First-principles data

PBEsol at r2SCAN's lattice gives the barium-sulfur pair (Ba<sub>Hf</sub>–S<sub>O</sub>) in monoclinic HfO<sub>2</sub> (charge +2, at a 3-fold site of O, C1 symmetry) a mean distance from S to 2 O neighbours (for the defect's S) of 1.664 Å.